Computed values

Within r2SCAN+D3(BJ), vanadium diselenide in R3m, no. 160 (at 0.5 GPa) is found to have a length of lattice vector a of 3.324 Å, a lattice parameter c of 18.84 Å, a density of 5.771 g cm⁻³ and a mean nearest-neighbor separation of 2.486 Å. Y8Te3 in R-3m, no. 166 (at 4 GPa) was studied in r2SCAN, where its length of lattice vector a equals 3.858 Å, its lattice parameter c equals 76.83 Å, its density equals 5.502 g cm⁻³, its mean nearest-neighbor separation equals 3.180 Å, its minimum distance from Y to its nearest neighbors equals 2.988 Å and its longest Y–neighbour distance in the first coordination sphere equals 3.858 Å. KAgO2 in Pmmm, no. 47 (biaxial ε_∥ = -1%, (001) plane) was studied in HSE06, where its length of lattice vector a equals 2.944 Å, its b lattice parameter equals 3.631 Å, its lattice parameter c equals 5.927 Å, its density equals 4.690 g cm⁻³, its mean nearest-neighbor separation equals 2.203 Å and its minimum distance from O to its nearest neighbors equals 1.989 Å. Ca9Te2SeC9 in P-62m, no. 189 was studied in r2SCAN, where its length of lattice vector a equals 7.179 Å, its lattice parameter c equals 9.461 Å, its density equals 3.158 g cm⁻³ and its mean nearest-neighbor separation equals 2.141 Å. MnFe2PdNi2 in P4mm, no. 99 was studied in r2SCAN, where its length of lattice vector a equals 2.663 Å, its lattice parameter c equals 10.51 Å, its density equals 8.697 g cm⁻³ and its mean nearest-neighbor separation equals 2.533 Å. ScCu7O12 in Im-3, no. 204 was studied in r2SCAN, where its length of lattice vector a equals 7.190 Å, its density equals 6.092 g cm⁻³, its mean nearest-neighbor separation equals 1.909 Å, its minimum distance from O to its nearest neighbors equals 1.865 Å and its longest O–neighbour distance in the first coordination sphere equals 1.928 Å. Ni5In in Cmmm, no. 65 (NSP calculation) was studied in PBEsol, where its length of lattice vector a equals 3.630 Å, its b lattice parameter equals 10.69 Å, its lattice parameter c equals 3.628 Å, its density equals 9.629 g cm⁻³ and its mean nearest-neighbor separation equals 2.467 Å. Ta2TiWCo8 in P-4m2, no. 115 (at 2 GPa) was studied in r2SCAN, where its length of lattice vector a equals 4.734 Å, its lattice parameter c equals 6.689 Å, its density equals 11.80 g cm⁻³, its mean nearest-neighbor separation equals 2.484 Å, its minimum distance from Co to its nearest neighbors equals 2.354 Å and its longest Co–neighbour distance in the first coordination sphere equals 2.380 Å. Within HSE06+D3, selenium dioxide in P2_12_12_1, no. 19 (at 2 GPa) is found to have a length of lattice vector a of 4.231 Å, a b lattice parameter of 4.951 Å, a lattice parameter c of 7.928 Å, a density of 4.438 g cm⁻³, a mean nearest-neighbor separation of 1.672 Å and a minimum distance from O to its nearest neighbors of 1.620 Å. Experimentally, SeO2 (selenolite, P42/mbc) at ambient pressure has a density of 4.16 g/cm³ (calculated from X-ray cell). Within r2SCAN, orthorhombic PdSn (uniaxial [010] strain of -0.8%) is found to have a length of lattice vector a of 6.175 Å, a b lattice parameter of 3.883 Å, a lattice parameter c of 6.509 Å, a density of 9.582 g cm⁻³, a mean nearest-neighbor separation of 2.668 Å and a minimum distance from Sn to its nearest neighbors of 2.668 Å. As measured, PdSn (oP8, Pnma) has a = 6.13 Å (on the paper's own axes). Within PBEsol, LaFe4Al8 in I4/mmm, no. 139 (biaxial ε_∥ = -1.5%, (001) plane) is found to have a length of lattice vector a of 8.621 Å, a lattice parameter c of 5.023 Å, a density of 5.144 g cm⁻³, a mean nearest-neighbor separation of 2.574 Å, a minimum distance from La to its nearest neighbors of 2.955 Å and a longest La–neighbour distance in the first coordination sphere of 3.296 Å. When unstrained LaFe4Al8 (ThMn12 type, I4/mmm) is measured, a = 8.82 Å (X-ray diffraction). Within r2SCAN, CaRu2S5O in Cm, no. 8 (uniaxial [100] strain of -1%) is found to have a length of lattice vector a of 6.248 Å, a b lattice parameter of 10.68 Å, a lattice parameter c of 4.491 Å, a density of 4.641 g cm⁻³, a mean nearest-neighbor separation of 2.150 Å and a minimum distance from Ca to its nearest neighbors of 2.222 Å.